InScNP (space group R3m), (112̄0)-oriented surface, d_slab = 3.8 Å by PBEsol -> valence band maximum below the vacuum level 5.34 eV
HfZrO₄ (space group P2₁/m), (010)-oriented surface, d_slab = 7.2 Å by HSE06@PBE -> valence band maximum below the vacuum level 7.15 eV
SrBiS₂F (space group P4/nmm), free-standing 2D crystal, N = 2 layers by optB88-vdW -> valence band maximum below the vacuum level 5.46 eV
PbFCl-type SrFCl, (100)-oriented surface, d_slab = 8.3 Å by vdW-DF2 -> valence band maximum below the vacuum level 6.70 eV
In₅PAs₄ (space group I4̄m2), (100)-oriented surface, d_slab = 4.3 Å by r2SCAN -> valence band maximum below the vacuum level 5.34 eV
alpha-CsCl, (110)-oriented surface, d_slab = 14.1 Å by RPBE -> valence band maximum below the vacuum level 5.21 eV [measured: CsCl (Pm-3m): ionisation energy = 7.71 eV (photoelectric threshold)]
beta-Ga₂O₃ (space group C2/m), (110)-oriented surface, d_slab = 9.0 Å by HSE06@PBE -> valence band maximum below the vacuum level 8.20 eV
zinc blende SiGe (space group F4̄3m), (110)-oriented surface, hydrogen-terminated film, 11.8 Å thick by PBEsol -> valence band maximum below the vacuum level 4.45 eV
PbSiGe₂ (space group R3m), (112̄0)-oriented surface, d_slab = 4.2 Å by PBEsol -> valence band maximum below the vacuum level 4.71 eV
GaAl₂As₂P (space group P3m1), (112̄0)-oriented surface, d_slab = 7.9 Å by HSE06@PBE -> valence band maximum below the vacuum level 5.76 eV
ZrSiC₂ (space group P6₃mc), (101̄0)-oriented surface, d_slab = 11.5 Å by PBEsol -> valence band maximum below the vacuum level 3.11 eV
wurtzite InSb (space group P6₃mc), (112̄0)-oriented surface, d_slab = 6.8 Å by LDA -> valence band maximum below the vacuum level 5.11 eV [measured: InSb (F-43m): ionisation energy = 4.77 eV (photothreshold)]
In₂GaAlP₄ (space group Cm), (010)-oriented surface, d_slab = 6.0 Å by PBE -> valence band maximum below the vacuum level 5.47 eV
HfZrSe4 (space group P21/m), sheet, 2 layers by PBE -> valence band maximum below the vacuum level 5.55 eV
ZnSiN₂ (space group R3̄m), (112̄0)-oriented surface, d_slab = 8.5 Å by PBE+D3(BJ) -> valence band maximum below the vacuum level 5.36 eV
WMoSe₄ (space group C2/m), free-standing 2D crystal, 1 monolayer by PBE+D3(BJ) -> valence band maximum below the vacuum level 5.18 eV
stolzite (PbWO₄), (001)-oriented surface, d_slab = 8.9 Å by PBEsol -> valence band maximum below the vacuum level 6.98 eV
WSTe (space group P6₃mc), free-standing 2D crystal, 1 monolayer by r2SCAN (remark: doubtful) -> valence band maximum below the vacuum level 4.47 eV
t-ZrO₂, (100)-oriented surface, d_slab = 7.2 Å by PBE -> valence band maximum below the vacuum level 5.82 eV
cubic PbF₂, (111)-oriented surface, d_slab = 6.8 Å by LDA -> valence band maximum below the vacuum level 6.83 eV
layered α-LiAlO₂, (112̄0)-oriented surface, d_slab = 7.0 Å by PBE -> valence band maximum below the vacuum level 5.73 eV
Tl₂O, N-for-O substitution in a sheet, site fraction 1/12 by r2SCAN -> valence band maximum below the vacuum level 4.78 eV
Bi₃SbTe₆ (space group Cm), free-standing 2D crystal, 1 monolayer by rVV10 -> valence band maximum below the vacuum level 5.46 eV
HfTiO₄ (space group P4̄2₁m), (100)-oriented surface, d_slab = 4.8 Å by PBE -> valence band maximum below the vacuum level 7.78 eV